Q: What does PBE+U give for TaVP$_2$O$_{10}$ in Cm, monoclinic?
A: The orientationally averaged effective hole mass (harmonic average) is 2.635 m_0 and the E$_{mix}$ (ref. VPO$_5$ and TaPO$_5$, both C2/m) is 9.464 meV atom⁻¹.